{"compound": "C8H7Br2NO", "space_group": "P21/c", "method": "r2SCAN+rVV10", "effective mass of conduction electrons along a direction inclined 15° to the reciprocal lattice vector a* [m0]": 8.8, "effective electron mass at 15° to the c direction [m0]": 14, "electron effective mass along [010] [m0]": 14}
{"compound": "K3Sc2USe6", "space_group": "C2/m", "method": "r2SCAN+rVV10", "electron effective mass along [010] [m0]": 0.61, "effective mass of conduction electrons along a direction inclined 5° to the reciprocal lattice vector a* [m0]": 0.64, "effective electron mass at 5° to the c direction [m0]": 1.1}
{"compound": "Pb5I2F8", "space_group": "R3m", "method": "r2SCAN+rVV10", "electron effective mass in the ab plane [m0]": 1.2}
{"compound": "Rb3NpS4", "space_group": "P2/c", "method": "r2SCAN+rVV10", "electron effective mass along [001] [m0]": 1.8, "electron effective mass along [010] [m0]": 8.7}
{"compound": "BaZnTi2O6", "space_group": "C2/c", "method": "DFT (r2SCAN)", "electron effective mass me* at 14° to [10−1] [m0]": 2.4, "electron effective mass me* at 8° to [101] [m0]": 4.2}
{"compound": "Rb2Zr(IO3)6", "space_group": "R-3", "method": "DFT (r2SCAN)", "electron effective mass in the ab plane [m0]": 2.7, "electron effective mass along [001] [m0]": 2.5}
{"compound": "ZrHSeI", "space_group": "R3m", "method": "r2SCAN+rVV10", "electron effective mass in the ab plane [m0]": 1.6, "electron effective mass along [001] [m0]": 0.47}
{"compound": "C6H4Ag2N8", "space_group": "Pna21", "method": "r2SCAN+rVV10", "electron effective mass along [010] [m0]": 2.6, "electron effective mass along the a axis [m0]": 8.3, "electron effective mass along [001] [m0]": 20}
{"compound": "Na2CaI2Br2", "space_group": "C2/m", "method": "r2SCAN+rVV10", "electron effective mass along [010] [m0]": 0.38, "electron effective mass me* at 16° to [10−1] [m0]": 0.96, "electron effective mass me* at 23° to [101] [m0]": 1.4}
{"compound": "YI2", "space_group": "R3m", "method": "r2SCAN+rVV10", "electron effective mass in the ab plane [m0]": 2.0, "electron effective mass along [001] [m0]": 37}
{"compound": "Ba2LaNbO6", "space_group": "P21/c", "method": "DFT (r2SCAN)", "electron effective mass along [010] [m0]": 0.60, "electron effective mass at 5° from the a axis [m0]": 0.67, "electron effective mass me* at 5° from the (001) normal [m0]": 4.2}
{"compound": "BaLa3Cr3TiO12", "space_group": "Pmmm", "method": "r2SCAN+U", "electron effective mass along the a axis [m0]": 1.3}
{"compound": "C22H12N4", "space_group": "P-1", "method": "r2SCAN+rVV10", "electron effective mass me* at 20° from the (001) normal [m0]": 1.7, "electron effective mass at 20° from the a axis [m0]": 7.6}
{"compound": "C8H16Cl3N4S2Sb", "space_group": "P-1", "method": "r2SCAN+rVV10", "electron effective mass at 3° from the a axis [m0]": 3.0, "me* at 15° from b [m0]": 8.4, "electron effective mass me* at 5° from the (001) normal [m0]": 25}
{"compound": "C16H13ClN2S", "space_group": "P-1", "method": "r2SCAN+rVV10", "electron effective mass me* at 4° to [1−10] [m0]": 6.8, "electron effective mass me* at 2° to [110] [m0]": 32}
{"compound": "Li5SbSe4", "space_group": "Immm", "method": "DFT (r2SCAN)", "electron effective mass along the a axis [m0]": 0.19, "electron effective mass along [010] [m0]": 0.55, "electron effective mass along [001] [m0]": 1.9}
{"compound": "SrOsF6", "space_group": "P-1", "method": "DFT (r2SCAN)", "electron effective mass me* at 20° to [110] [m0]": 46}
{"compound": "Na4VS4", "space_group": "I-42m", "method": "r2SCAN+rVV10", "electron effective mass in the ab plane [m0]": 8.9, "electron effective mass along [001] [m0]": 3.1}
{"compound": "Cu2TcBr6", "space_group": "R-3", "method": "r2SCAN+rVV10", "electron effective mass in the ab plane [m0]": 2.3, "electron effective mass along [001] [m0]": 4.9}
{"compound": "Cs3Cd2InBr8", "space_group": "P-3m1", "method": "r2SCAN+rVV10", "electron effective mass in the ab plane [m0]": 0.36, "electron effective mass along [001] [m0]": 2.0}
{"compound": "Cs6Au2BrCl3", "space_group": "C2/m", "method": "r2SCAN+rVV10", "electron effective mass along [010] [m0]": 0.57, "electron effective mass me* at 6° from the (001) normal [m0]": 0.71, "electron effective mass at 6° from the a axis [m0]": 1.1}
{"compound": "BaTeO3", "space_group": "P21/c", "method": "r2SCAN+rVV10", "electron effective mass me* at 11° to [10−1] [m0]": 2.6, "electron effective mass along [010] [m0]": 3.7, "effective mass of conduction electrons along a direction inclined 23° to the reciprocal lattice vector a* [m0]": 4.4}
{"compound": "CaFeF4", "space_group": "I4/mcm", "method": "r2SCAN+U", "electron effective mass in the ab plane [m0]": 9.9, "electron effective mass along [001] [m0]": 8.4}
{"compound": "C7H3Cl2NO4", "space_group": "P-1", "method": "r2SCAN+rVV10", "me* at 5° from b [m0]": 1.7, "effective electron mass at 10° to the c direction [m0]": 15, "effective mass of conduction electrons along a direction inclined 9° to the reciprocal lattice vector a* [m0]": 18}